Calculated properties

formula & space group & system & theory & remark & result \\
\hline
In6P2As3Sb & P1 & Se substituting for P (site 1 of 2), 1 in 4 & DFT-PBEsol & doubtful & substitution energy -0.26 eV \\
Hf2TiS6 & - & point defect V_Ti[0] in a sheet, supercell size: 36 atoms & DFT-PBEsol & doubtful & work function 6.54 eV \\
Au5InSn6 & P-3m1, #164 & point defect Sb_Sn (site 3 of 3), substitution level 1/18 & r2SCAN-L & - & density of states within about 0.4 eV of the Fermi level 0.418 states/eV per atom \\
Pb5SnSe4S2 & P2/m, #10 & - & r2SCAN-L & doubtful: it includes the strain energy of another functional's geometry & energy of mixing from Pb5SnS6 and Pb5SnSe6 in the P2/m structure 10.02 meV/atom \\
LiHAlPO5 & P-1 & neutral Li-on-Al antisite (site 1 of 2), 36-atom cell, from the pure elements & DFT-HSE06 & doubtful: it includes the strain energy of another functional's geometry & formation energy 9.28 eV \\
ε-dititanium nitride & P4_2/mnm, #136 & - & DFT-r2SCAN & - & density of states within about 0.4 eV of the Fermi level 0.470 states/eV per atom \\
WMoS2Se2 & - & two-dimensional structure & DFT (LDA) & doubtful & electron affinity 3.91 eV \\
Cs5CuSb2 & R-3m, #166 & - & DFT-HSE06 & - & computed smallest direct gap 1.811 eV \\
TaMoN & P4/nmm & Lu substituting for Ta, 1 in 8 & DFT-PBEsol & - & substitution energy -0.97 eV \\
ScAg3AsPO8 & Cm, #8 & - & DFT-HSE06 & doubtful: the cell and its end members may not have kept one structure & energy of mixing from ScAg3As2O8 and ScAg3P2O8 in the C2/m structure 3.957 meV/atom \\
tellurium & P3_121, #152 & point defect Sn_Te, substitution level 1/27 & DFT-PBEsol & - & computed gap between filled and empty levels 0.000 eV \\
La2Mg5Si3 & P4mm & - & DFT-PBEsol & - & volume 22.2 Å³ per atom \\
CoNiCuAl2 & P3m1, #156 & point defect Co_i[0], relative to the pure elements, supercell of 30 atoms & PET-OMat-S (machine-learned potential) & - & formation energy -1.33 eV \\
Fe2CoAl4 & I4/mmm, #139 & - & DFT-r2SCAN & - & lattice constant a 5.623 Å; lattice constant c 5.671 Å \\
strontium orthostannate & P4_2/ncm, #138 & - & r2SCAN+rVV10 & - & formation energy -2.72 eV per atom \\
Cu11Sb3 & Pm & neutral Sb-on-Cu antisite (site 1 of 11), 28-atom cell, Cu-rich & DFT-r2SCAN & - & formation energy 1.58 eV \\
Hf3Zr2CN4 & I4mm, #107 & point defect Si_C, substitution level 1/5 & DFT-PBEsol & - & substitution energy 3.82 eV \\
PtAg3Zn4 & P4/mmm & (110) surface, 4.1 Å film & DFT-PBEsol & doubtful & density of states within about 0.2 eV of the Fermi level 0.390 states/eV per atom \\
Pd4NiCuSn2 & Pmmm, #47 & point defect V_Sn[0], relative to the pure elements, supercell of 32 atoms & DFT-r2SCAN & - & formation energy 2.25 eV \\
Mg2Ni3Si & R-3m & neutral Mg vacancy, 24-atom cell, from the pure elements & DFT-r2SCAN & - & formation energy 2.08 eV \\
Pt5Ni7(001) surface & C2/m, #12 & 11.0 Å slab & DFT-r2SCAN & doubtful & work function 5.04 eV \\
TaNbMoP3(010) surface & Cm, #8 & 9.8 Å slab & AM05 & - & density of states within about 0.2 eV of the Fermi level 0.627 states/eV per atom \\
Sc2SbSe(100) surface & Pnma, #62 & 6.8 Å slab & DFT-r2SCAN & - & mean distance to the nearest neighbour 2.661 Å; distance between the film's outermost nuclei 5.811 Å; shortest distance between two atoms 2.498 Å \\
Sr2Cu3O5(100) surface & Cmmm, #65 & 3.9 Å slab & BLYP & doubtful: it includes the strain energy of another functional's geometry & surface energy 0.84 J/m² \\